Computed values

beta-Si3N4 (P63/m), C on N's site next to a vacancy of N, charge +2, on the N site with 3 Si at 1.73 Å and the N site with 3 Si at 1.73 to 1.74 Å | r2SCAN meta-GGA (remark: such values missed their lab check; the frozen core may make Si's shifts 10 to 20% too large) | Si 2p binding energy shift relative to defect-free bulk in the initial-state approximation (single atom 1.5 Å from the defect centre) 0.48 eV | Si 2p binding energy shift relative to defect-free bulk in the initial-state approximation (single atom 2.6 Å from the defect centre) 1.81 eV | mean initial-state Si 2p binding energy shift of 2 atoms at 2.7 Å from the defect centre, relative to the pristine crystal 0.14 eV | Si 2p binding energy shift relative to defect-free bulk in the initial-state approximation (single atom 3.7 Å from the defect centre) 1.84 eV
gaseous B(vinyl)3, name: trivinylborane | ωB97M-V without VV10//ωB97X-D3(BJ) | dipole moment μ 0.19 D
4-layer MoSe₂ with AbA BcB CbC BcB stacking, stacking listed bottom to top, anions in uppercase | rev-vdW-DF2 with spin-orbit coupling (remark: not checked against measurements) | V_2 − V_1 (mean electrostatic potential at each layer's atoms, layers numbered from the bottom) -43.0 mV | V_3 − V_2 (mean electrostatic potential at each layer's atoms, layers numbered from the bottom) -1.9 mV | V_4 − V_3 (mean electrostatic potential at each layer's atoms, layers numbered from the bottom) -9.5 mV
3C-SiC, Li replacing C, 1E20 defects/cm3 of charge +3, Li shifted off its lattice site (interstitial-like, adjacent vacancy), phonon scattering by carriers not included | PBEsol (partly with r2SCAN force constants) + T-matrix and Boltzmann transport (remark: the same calculation in r2SCAN missed its lab check on dopants that give free carriers; may not be converged in the phonon mesh; from a small supercell, whose images affect the defect strongly) | κ_L (300 K, defect mass perturbation only) 475 W/(m K)
CoSi₂, open step edge parallel to [11-2] between (111) terraces, CaF2 type, unreconstructed, intact Si-Co-Si terrace layer, step height 1 layer, vicinal plane (153), terrace width 5.6 Å, 3rd lowest-energy edge (PBEsol, midpoint μ), min. CN = 4 at Co, ΔN_Si = −1 per period vs. bulk + terraces | RPBE on rescaled PBEsol geometries (remark: such dipoles came out smaller than the few measured ones) | step-induced dipole moment μ per edge repeat (μ > 0 lowers the work function) 0.781 D
isolated neutral Ti–Sb diatomic system, lowest state identified, atoms colliding head-on, vs. initial relative kinetic energy | scalar-relativistic r2SCAN (remark: not checked against measurements; r2SCAN's free Ti atom has a configuration that isn't the lowest in CCSD(T)) | r_min(E = 1 eV) 1.973 angstrom | r_min(E = 3 eV) 1.869 angstrom | r_min(E = 10 eV) 1.667 angstrom | r_min(E = 30 eV) 1.421 angstrom | r_min(E = 100 eV) 1.129 angstrom
the gas-phase reaction BH2Me → BH + CH4 | ωB97M(2)//PBE0-D3(BJ) (remark: not checked against measurements) | ΔH‡ (298 K), one step 401.1 kJ/mol
aqueous reaction between Mo(O)₂(OH)(OMo(O)₂(OH)) and H₃PO₄ that yields P(O)(OH)₂(OMo(O)₂(OH)) plus Mo(O)₂(OH)₂, in pure water, 1 M undissociated molecules, continuum solvation only | r2SCAN-D4/SMD//B3LYP-D4 (remark: checked against only a few measurements) | reaction free energy at 25 °C 13.8 kJ/mol
the reaction 6 Al(CH3CH(CH2)CH3)3(g) + Ru(dmbd)(CO)3(g) → RuAl6(s) + dmbd(g) + 9 CH3CH(CH3)CH3(g) + 9 CH3C(CH2)CH3(g) + 3 CO(g), dmbd: 2,3-dimethylbutadiene | RPBE//rev-vdW-DF2 (remark: this method missed its lab check, putting depositions too far uphill) | reaction energy without zero-point or thermal corrections -3.25 eV | thermodynamic driving force as ΔG of reaction at 200 °C, each gas at 1 bar -14.61 eV | thermodynamic driving force as ΔG of reaction at 300 °C, each gas at 1 bar -16.82 eV | thermodynamic driving force as ΔG of reaction at 400 °C, each gas at 1 bar -19.00 eV
gas-phase reaction GaH2(NiPr2) → GaH2 + NiPr2 | PBE0-D3(BJ) (remark: not checked against measurements) | bond strength as the dissociation enthalpy at T = 298 K 316.9 kJ/mol | reaction entropy ΔS_r (298 K, 1 bar) 182 J/(mol K)
single Sn atom on freestanding graphene with a double vacancy | HSE06+rVV10 on r2SCAN+rVV10 geometries (remark: the same calculation in r2SCAN+rVV10 missed its lab check; the highest hop lies on one face, not in the crossing) | energy of the transition state for crossing the sheet, with the free atom as zero -1.86 eV | saddle-point energy for permeation through the sheet, relative to an adatom on the pristine sheet -1.41 eV
amorphous InGaZnO₄ generated with a cooling rate of 3 K/ps, Ga atom (bonded to 5 O at 1.88 to 2.18 Å), no defects, quench #1 | HSE06 on r2SCAN geometries (remark: such values missed their lab check; a learned potential made the glass; the sign means little, as η is near 1) | ⁷¹Ga C_Q -17.1 MHz
gaseous Si(iPr)F2⁺, singlet, cation of: difluoro(isopropyl)silicon | ωB97X-D3(BJ) | Si(center)–C(ligand) distance 1.824 angstrom | Si(center)–F(ligand) distance 1.544 angstrom | minimum C-Si-F angle 123 deg | largest ∠C–Si–F 124 deg | F-Si-F bond angle 113 deg
Al₃Sc (Pm-3m), free-standing (110) slab, 3.03 nm thick,, 21 atomic planes, top and bottom surfaces terminated by aluminum | r2SCAN meta-GGA (remark: not checked against measurements) | energy per atom relative to the bulk crystal at 0 K (excess atoms referenced to Al metal) 0.095 eV/atom | surface energy per nominal area at 0 K (excess atoms referenced to Al metal) 1.36 J m-2
InAs, Si at an interstitial site, +2 charge state, 1 × 10²⁰ defects per cm³, excluding phonon scattering by free carriers | r2SCAN + T-matrix and Boltzmann transport (remark: this method missed its lab check on dopants that give free carriers; the defect's scattering is probably a little low; the host's gap nearly or wholly closes in this functional) | average inverse relaxation time for phonon-defect scattering at 0.5 THz 0.027 ns⁻¹ | average inverse relaxation time for phonon-defect scattering at 1 THz 2.0 ns⁻¹ | average inverse relaxation time for phonon-defect scattering at 1.5 THz 51 ns⁻¹ | average inverse relaxation time for phonon-defect scattering at 2 THz 86 ns⁻¹
non-crystalline In–Ga–Zn oxide with [In]:[Ga]:[Zn] = 1:3:6, O atom (bonded to 2 Ga and 1 Zn at 1.78 to 2.16 Å), no defects, quench #2 | LAK on r2SCAN geometries (remark: such values missed their lab check; a learned potential made the glass; the sign means little, as η is near 1) | electric quadrupole coupling constant C_Q of the O-17 nucleus 4.41 MHz
gas-phase reaction Al(iPr-amd)Cl2 → Al(iPr-amd)Cl + Cl, iPr-amd: N,N'-diisopropylacetamidinate | CCSD(T)//PBE0-D3(BJ) (remark: not checked against measurements) | ΔH_rxn at 298 K 517.9 kJ/mol
gas-phase reaction [HfBr4]2 → 2 HfBr4 | ωB97M(2)//PBE0-D3(BJ) (remark: not checked against measurements) | dissociation enthalpy at 298 K 32.8 kJ/mol
adsorbate-free Ge(001)-(2×1), reaction Bi (adatom) + Ge (top layer) → Bi (top layer) + Ge (adatom) (an adatom's exchange into the top layer), 2.56 nm² simulation cell | r2SCAN+rVV10 (remark: not checked against measurements) | energy change of the reaction 0.00 eV
O vacancy near the amorphous ZrO₂/amorphous SiO₂ interface, d = 0.3 Å from interface 1 into a-ZrO₂, first shell 1 Si / 1 Zr, E_F = E_V (a-ZrO₂), μ ref. O₂ molecule | r2SCAN meta-GGA (remark: one site in one model; not checked against measurements) | formation energy of the defect with charge q = +1 3.84 eV | formation energy of the defect with charge q = 0 5.63 eV
P21/c monoclinic phase of ZrO₂ with Mg dopants on 3.12% of cation sites and Nb co-dopants on 6.25%, stress-free, Zr₂₉Nb₂MgO₆₄ SQS supercell, one configuration | r2SCAN+rVV10 | monoclinic β angle 99.1 deg | volume/cation 34.74 Å³
gaseous Pt(OH)2, name: dihydroxoplatinum | ωB97M-V//ωB97X-D3(BJ) (remark: a ground state's spin is unsure; spin-contaminated) | energy change of the cation on relaxation from the neutral geometry -0.26 eV
shorted FeCAP made of (001)-oriented Pca21 HfO₂ and (111)-oriented, titanium-terminated TiN electrodes, 6-cation-layer film, NaCl-type TiN coherently strained to it, single domain, atomically abrupt interfaces, cubic fluorite as the polarization reference | r2SCAN+rVV10 (remark: not checked against measurements; the film is so thin that its interfaces distort its middle) | E_z in the film (+z along the out-of-plane polarization) 0.6 MV/cm
Al in place of Zr paired with a vacancy of O at the 180° domain wall on (010) in polar orthorhombic (Pca21) ZrO2, with the tetragonal pattern reversed and the polar layers in register, which is locally Pbca, charge +1, defect at (0, 0, 0) and (0.25, -0.25, -0.25) of the non-polar parent's cell, 3-fold O site, one defect per 54 Å² of wall, wall moving with oxygen crossing the cation plane | r2SCAN+rVV10 (remark: not checked against measurements; the defect partly reverses its neighbours; a lower path may be missing; a well on the path isn't counted; uncorrected for its images' field, which can attract the wall) | overall energy barrier for the domain wall to pass the defect, easier direction 1.145 eV | highest overall energy barrier for domain-wall motion past the defect in the harder direction 1.591 eV